1. Cu5Pd3Sn3 (Cm): DFT (r2SCAN) (remark: doubtful: the cell and its end members may not have kept one structure) energy of mixing from Pd8Sn3 and Cu8Sn3 in the C2/m structure -60.43 meV/atom